{"compound": "HPbSI", "space_group": "C2/m", "method": "r2SCAN+rVV10", "highest Γ-point phonon frequency of the simulation cell [cm⁻¹]": 2641}
{"compound": "Mg3Rh3In", "space_group": "R-3m", "method": "PET-OMat-S (machine-learned potential)", "G_VRH [GPa]": 54.54, "E_Hill [GPa]": 138.7, "c11 [GPa]": 187.5, "c12 [GPa]": 69.58, "c13 [GPa]": 58.98, "c33 [GPa]": 162.4}